DFT results

We ran r²SCAN on MgPd2Cu [Fm-3m] and found that its net magnetic moment is 0.0 μB/atom.
We ran r2SCAN+rVV10, for the best-conducting or the mean polarisation on Ba2ZnH2 [I4/mmm] and found that its energy of the lowest plasmon for the best-conducting or the mean polarisation is 2.10 eV.
We ran r²SCAN on KZrO2 [R-3m] and found that its formation energy is -2.6 eV/atom.
We ran Boltzmann equation in r2SCAN+rVV10 on NdY2O3Br3 [P4/nmm] (temperature: 300) and found that its mean lattice thermal conductivity at 300 K by the Boltzmann equation in r2SCAN is 4.84 W/(m K), its mean width of the phonons, as a share of their frequency, at 300 K by the Boltzmann equation in r2SCAN is 1.7 % and its share of the lattice thermal conductivity that is tunnelling between modes at 300 K by the Boltzmann equation in r2SCAN is 4 %.